Calculated properties

Within HSE06 on r2SCAN+rVV10 geometries, antipolar orthorhombic (Pbca) HfO2 with Y on 12.5% of the cation sites, Ge on 6.25% of the cation sites and compensating vacancies on 3.12% of the O sites (stress-free, one quasi-random Hf26Y4Ge2O62 cell) (remark: not checked against measurements) is found to have a computed band gap (counting any defect levels) of 5.3 eV.

Tricarbonyl(trimethylenemethane)ruthenium adsorbed on a full inhibitor layer of (3-aminopropyl)triethoxysilane (bound by APTES + H* → SiC7H18NO2* + C2H6O; 1.4 per nm²), less one molecule per cell, on amorphous SiO2 with 4.1 OH per nm² (1.45 nm² cell) was studied in HSE06-D3(BJ)//r2SCAN+rVV10 (remark: not checked against measurements; one patch of a glass that a learned potential made; the slab has a lower form), where its molecular adsorption energy (negative if bound) equals -0.88 eV.

the reaction NbCl$_4$(NCO)(g) + e⁻ → NbCl$_4$⁻(g) + NCO(g) was studied in B2GP-PLYP-D3(BJ)//ωB97X-D3(BJ) (remark: not checked against measurements), where its thermochemical threshold energy at 0 K equals 0.94 eV.

Within DFT-r2SCAN, elemental rhodium (#225) (shear plane (001), shear direction [100], remaining stresses zero) is found to have a strain normal to the plane (at 15.8% shear strain) of 3.9 % and a strain normal to the plane (at 17.5% shear strain) of 4.7 %.

Within r2SCAN with spin–orbit coupling + Boltzmann transport with a constant relaxation time, Cs2In3 (I4/mmm) (r2SCAN structure) (remark: the same calculation in r2SCAN missed its lab check on Hall coefficients for a constant mean free path; its Fermi surface is small, so slight doping could change this greatly; it has a gap, or nearly one, in some functional, so may be no metal; the mean Hall coefficient's sign depends on the scattering that is assumed; may not be converged; so anisotropic that a polycrystal's value can lie far from the mean) is found to have an ordinary weak-field Hall coefficient at 295 K (negative if electron-like) (field along a) of 65.2 ×10⁻¹⁰ m³/C, an ordinary weak-field Hall coefficient at 295 K (negative if electron-like) (field along c) of -3100 ×10⁻¹⁰ m³/C and an ordinary weak-field Hall coefficient at 295 K (negative if electron-like) (averaged over directions) of -990 ×10⁻¹⁰ m³/C.

Sc on Ga's site next to a vacancy of Ga in wurtzite GaN (P63mc) (net spin 3 μB at charge 0 and 2 μB at charge -1) was studied in HISS (remark: the spin is unsure; this method missed its lab check), where its transition level above valence band (0/-1) equals 1.75 eV and its transition level below conduction band (0/-1) equals 2.31 eV.

Within rev-vdW-DF2//r2SCAN+rVV10, the reaction O(surface) + 1/2 S2(g) → S(surface) + 1/2 O2(g) on initially clean a-HfO$_2$ with substitutional S_O at an areal density of 2.5 nm⁻² (simulation cell with a 1.20 nm² cross-section parallel to the surface) (remark: not checked against measurements; a rebuilt layer, which a real surface needn't reach; one patch of a glass that a learned potential made) is found to have a mean reaction energy (from zero up to this coverage) of 1.57 eV.

Within rev-vdW-DF2, Zr substituting for one Ni atom at a depth of 0.3 Å in Ni/Si-terminated NiSi(111) (shortest axis b, longest axis c, zirconium relaxes out of the lattice site) (remark: this method missed its lab check on pure metals; a host atom moved far off its site; reference state: metastable, as a structure with a displaced host atom lies lower) is found to have a segregation energy (from the like site 4.0 Å deep, negative if this site is favored) of -1.97 eV.

Within DFT-HSE06, the point defect $\mathrm{Al_{Zr}}$ in hafnium zirconate (#7) (polar orthorhombic phase, Hf and Zr in alternate (001) planes, charge 0, spin 1/2, about C1 symmetry, nucleus: Zr with 7 O at 2.04 to 2.29 Å, 3.68 Å from the atom with the most spin) (remark: a lower, rearranged state exists; the isotropic part lacks core polarization) is found to have an axial ⁹¹Zr hyperfine coupling b (A∥ = a + 2b) of 0.14 MHz.

polar Pca2₁ ZrO$_2$ containing Gd on 6.25% of cation sites together with compensating O-site vacancies on 1.56% of O sites ((001) film, -1% biaxial strain, Zr$_{30}$Gd$_2$O$_{63}$ SQS cell, homogeneous polarization switching with polar and spacer layers interchanged) was studied in HSE06 on r2SCAN+rVV10 geometries (remark: not checked against measurements), where its switching barrier equals 22.7 meV per formula unit.

the gas-phase dissociative ionization e⁻ + Rh(thd)(CO)2 → Rh(thd)(CO) + CO⁺ + 2 e⁻ (thd: 2,2,6,6-tetramethyl-3,5-heptanedionato) was studied in r2SCAN-D4//ωB97X-D3(BJ) (remark: not checked against measurements), where its thermochemical threshold energy at 0 K equals 16.30 eV.

the Si$_3$H$_8$ adsorbate on the Co/Si-terminated CoSi(100) facet was studied in detailed balance with unit sticking on RPBE//rev-vdW-DF2 (remark: the same calculation in rev-vdW-DF2 missed its lab check on binding energies; an adsorbate has partly split; some starts fell apart, so it may be short-lived), where its log10 of the desorption rate constant in s⁻¹ (200 °C) equals -2.9, its log10 of the desorption rate constant in s⁻¹ (300 °C) equals 0.9 and its log10 of the desorption rate constant in s⁻¹ (400 °C) equals 3.6.

the aqueous speciation reaction [NbO(C$_2$H$_3$O$_2$)(OH)$_2$(H$_2$O)] + H$_2$O = [NbO(C$_2$H$_3$O$_2$)(OH)$_3$(H$_2$O)]^- + H^+ (ligand, in any protonation state: acetate) was studied in DLPNO-CCSD(T)/CBS//B3LYP-D4 plus ωB97M-V/SMD solvation with no outer waters and a literature proton hydration energy (remark: the same calculation in ωB97M-V/SMD missed its lab check; the method's mean absolute error on like measurements is 4.4 log units), where its pKa at 25 °C equals 7.7.

the gas-phase dissociative ionization e⁻ + GaCl2(OSiMe3) → GaCl2⁺ + OSiMe3 + 2 e⁻ was studied in r2SCAN-D4//ωB97X-D3(BJ) (remark: not checked against measurements), where its thermochemical threshold energy at 0 K equals 12.48 eV.

gas-phase negative ion formation via e⁻ + AlCl(NCO) → Al(NCO) + Cl⁻ was studied in r2SCAN-D4//ωB97X-D3(BJ) (remark: not checked against measurements), where its thermochemical threshold energy at 0 K equals -0.18 eV.

acetic acid adsorbed on a free monolayer of WS2 (not dissociated, surface concentration 0.72E14 cm-2) was studied in ωB97M-V//r2SCAN+rVV10 (remark: not checked against measurements), where its adsorption energy (negative if bound) equals -0.36 eV.